Formula, Symmetry, System, Theory, Remark, Formation energy with Fermi level at valence band top (charge +2) [eV], Formation energy with Fermi level at valence band top (charge +1) [eV], Formation energy with Fermi level at valence band top (charge 0) [eV], Formation energy with Fermi level at valence band top (charge -1) [eV], Formation energy with Fermi level at valence band top (charge -2) [eV]
Cd2GeP4, "Pnma, #62", "vacancy on the Ge sublattice (V_Ge), defect formation energy minimized over growth conditions", r2SCAN with HSE06 band edges, further charges may be stable, 1.00, 1.34, 1.59, 2.69, 3.93